Computed values

tetragonal RhCu4 (#87), neutral O interstitial defect, 30-atom simulation cell, Rh-rich chemical potentials
functional: AM05
remark: doubtful: it includes the strain energy of another functional's geometry
defect formation enthalpy ΔH_f: 0.19 eV

TiCoAl (I4mm), neutral Co vacancy, 27-atom cell, from the pure elements
functional: PET-OMat-S (machine-learned potential)
defect formation enthalpy ΔH_f: 1.30 eV

Y8SiSe3S4 (R-3m), neutral Y interstitial, 32-atom cell, from the pure elements
functional: DFT (r2SCAN)
defect formation enthalpy ΔH_f: 5.82 eV

tetragonal YSc4Ir5 (#123), neutral Y on the Sc site (8-fold site), 40-atom cell, chemical potentials of the pure elements
functional: MS0
remark: doubtful: it includes the strain energy of another functional's geometry
defect formation enthalpy ΔH_f: 0.85 eV

tetragonal TiGaAl (#141), neutral Al-site vacancy, 24-atom cell, chemical potentials of the pure elements
functional: DFT (r2SCAN)
defect formation enthalpy ΔH_f: 2.10 eV

Ge4SiC (I-4m2), neutral C vacancy, 30-atom cell, from the pure elements
functional: hybrid DFT (HSE06)
remark: doubtful: it includes the strain energy of another functional's geometry
defect formation enthalpy ΔH_f: -0.49 eV

BeHg3Te4 (P-43m), neutral Hg vacancy, 32-atom cell, from the pure elements
functional: MS1
remark: doubtful: it includes the strain energy of another functional's geometry
defect formation enthalpy ΔH_f: 1.48 eV

La2Pt3IrSn4 (C222), neutral Sn vacancy (site 1 of 3), 30-atom cell, from the pure elements
functional: hybrid DFT (HSE06)
remark: doubtful: it includes the strain energy of another functional's geometry
defect formation enthalpy ΔH_f: 2.21 eV

cubic Hf2Ru6C (#225), neutral Hf-site vacancy, 36-atom cell, chemical potentials of the pure elements
functional: hybrid DFT (HSE06)
remark: doubtful: it includes the strain energy of another functional's geometry
defect formation enthalpy ΔH_f: 7.13 eV

rhombohedral ordered Sn1.5Ge0.5SiN4 (#160), neutral N-site vacancy (next to 1 Ge), 28-atom cell, chemical potentials of the pure elements
functional: r²SCAN+rVV10
defect formation enthalpy ΔH_f: 2.22 eV

Ni6CuGe (P-6m2), neutral Ni vacancy (site 1 of 2), 24-atom cell, from the pure elements
functional: DFT-PBEsol
defect formation enthalpy ΔH_f: 1.27 eV

Bi2Te3 (bismuth(III) telluride), neutral Bi-site vacancy (5-fold site) in a sheet, 30-atom simulation cell, Bi-rich chemical potentials
functional: BLYP
remark: doubtful: it includes the strain energy of another functional's geometry
defect formation enthalpy ΔH_f: 1.75 eV